First-principles data

Q: What does HSEsol give for GaB2NP2 (space group P3m1)?
A: The theoretical band gap is 1.9 eV.

Q: What does mBEEF give for RbBe3ZnPAs2 (space group Pmm2)?
A: The theoretical band gap is 0.6 eV.

Q: What does BLYP give for Cd3PbS4 (space group Pm-3m)?
A: The theoretical band gap is 0.0 eV.

Task: estimate the HSE12s result for SnGe4Si (space group Imm2) (at 3 GPa).
Answer: theoretical band gap 0.7 eV

Task: estimate the MS-PBEl result for YZr4O9 (space group P1) (at 5 GPa).
Answer: theoretical band gap 0.0 eV

Task: estimate the DD-r2SCANH result for HfZrO4 (space group P21/m).
Answer: theoretical band gap 6.8 eV

Q: What does MS2 give for Ag2Ga2S3Te (space group C2) (+1.5% biaxial strain in the (010) plane)?
A: The theoretical band gap is 1.1 eV.

Task: estimate the GGA-PBEsol result for CuNiIn3 (space group P3m1) (on the lattice of PdNiIn3).
Answer: theoretical band gap 0.0 eV

Task: estimate the GGA-PBEsol result for CsBe4P3 (space group P4/mmm) (at 8 GPa).
Answer: theoretical band gap 0.4 eV

Q: What does LAK give for Hg4S3Se (space group I4/mmm)?
A: The theoretical band gap is 0.0 eV.

Q: What does B3PW91 give for Ga2Sb2Te5Se (space group Cm) (on the lattice of Ga2Al2Te5Se)?
A: The theoretical band gap is 1.2 eV.

Task: estimate the r²SCAN result for TiSi2C3 (space group P3m1) (+1% biaxial strain in the (10-10) plane, other dimensions held).
Answer: theoretical band gap 1.4 eV

Q: What does HSE give for Ge2N2O (space group Cmc21) (-0.8% biaxial strain in the (001) plane)?
A: The theoretical band gap is 4.5 eV.

Task: estimate the HSE result for CdPbAs2 (space group I-42d) (on the lattice of CdSnAs2).
Answer: theoretical band gap 0.0 eV

Task: estimate the evGW@r2SCAN result for CaIn2TiO6 (space group R3).
Answer: theoretical band gap 4.8 eV

Task: estimate the r2SCAN+D4 result for Al4NAs3 (space group Amm2) (+1.5% biaxial strain in the (001) plane).
Answer: theoretical band gap 0.0 eV

Task: estimate the AM05 result for 2H delafossite YCuO2 (at 5 GPa).
Answer: theoretical band gap 2.8 eV
As measured, YCuO2 (phase not stated) at ambient pressure has an optical gap of 3.5 eV.

Q: What does optB88-vdW give for Mg3Zn3HfO8 (space group C2/m)?
A: The theoretical band gap is 2.1 eV.

Task: estimate the optB88-vdW result for Y4Hf3ZrP4 (space group C2/m).
Answer: theoretical band gap 0.0 eV

Task: estimate the HSE result for Ti4Pt4Ge3Si (space group Amm2).
Answer: theoretical band gap 1.7 eV

Task: estimate the revM11 result for AgHg2InTe4 (space group I-42m).
Answer: theoretical band gap 4.0 eV

Q: What does GGA-PBEsol give for Ga2AlSb3 (space group P3m1) (remark: doubtful: the gap is so narrow that the bands may be crossed or inverted)?
A: The theoretical band gap is 0.1 eV.

Q: What does HISS give for Zr3Te2Se (space group R32)?
A: The theoretical band gap is 0.0 eV.

Q: What does DD-r2SCANH give for Cd6ZnS7 (space group R3m)?
A: The theoretical band gap is 2.5 eV.

Q: What does HSE give for ZrSnO4 (space group P21/c)?
A: The theoretical band gap is 4.4 eV.

Task: estimate the GW (G₀W₀@r2SCAN) result for Ag2CdGeTe2Se2 (space group C2) (-0.75% biaxial strain in the (100) plane).
Answer: theoretical band gap 0.6 eV

Task: estimate the HSE result for MgZrNi2 (space group Fm-3m) (+2.25% shear strain between [001] and [110]).
Answer: theoretical band gap 0.0 eV

Q: What does mBJ give for MgSc2O4 (space group R3m) (on the lattice of MgGa2O4)?
A: The theoretical band gap is 5.6 eV.

Task: estimate the HSE result for K2CaPbBr6 (space group R3).
Answer: theoretical band gap 4.8 eV

Q: What does revTPSS give for Y6NbSe12 (space group R-3)?
A: The theoretical band gap is 0.0 eV.

Task: estimate the BEEF-vdW result for rhombohedral Bi (space group R-3m).
Answer: theoretical band gap 0.0 eV
Measurements on Bi (R-3m) find a smallest direct gap of 0.01 eV (semimetal, gap at L point, approximate).

Q: What does LAK give for SrMgBeN2 (space group I4mm)?
A: The theoretical band gap is 0.7 eV.